1. a-SiO₂ (4.1 OH/nm²), band of the Si-O stretch of O bonded to Hf and Si (mixed with the Si-O stretch of OH bonded to Si; the higher in wavenumber of 2 such; one mode per cell) at the reacting site after the step O-H* + O-Hf(C5H5)(NMe2)2* → (O)2Hf(C5H5)(NMe2)* + HNMe2 (earlier: HfCp(NMe2)3 binds at O-H and loses NMe2 as HNMe2), 1.5 nm² cell: GGA-PBEsol (remark: one small patch, and a learned potential made the glass; the product may have lower forms) ⟨d⟩ of the stretching bonds 1.629 Å